- amorphous-phase InGaZnO<sub>4</sub>, nearest metal to an H on metal at interstitial H (charge -1): r2SCAN meta-GGA (remark: such values missed their lab check; a learned potential made the glass; some sites include a lasting rearrangement of the glass; most sites probably have a lower form) size of the quadrupole coupling C_Q of ⁶⁷Zn (mean over 30 sites where that is Zn) 19.7 MHz, size of the quadrupole coupling C_Q of ⁶⁷Zn (lowest of 30 sites where that is Zn) 9.5 MHz, size of the quadrupole coupling C_Q of ⁶⁷Zn (highest of 30 sites where that is Zn) 35.2 MHz, scatter (1σ) of the size of the quadrupole coupling C_Q of ⁶⁷Zn (over 30 sites where that is Zn) 6.6 MHz, size of the quadrupole coupling C_Q of ⁶⁷Zn (mean over the 18 sites where it's bonded to 3 O and 1 H) 21.3 MHz, size of the quadrupole coupling C_Q of ⁶⁷Zn (mean over the 12 sites where it's bonded to 4 O and 1 H) 17.3 MHz